Calculated properties

| Compound | Space group | System | Theory | Volume [Å³ per atom] |
|---|---|---|---|---|
| WAu4 | R-3m | - | r2SCAN+SOC | 17.0 |
| CsPbCO3H | P-6m2 | at a pressure of 1.5 GPa | PET-OMat-S (machine-learned potential) | 17.8 |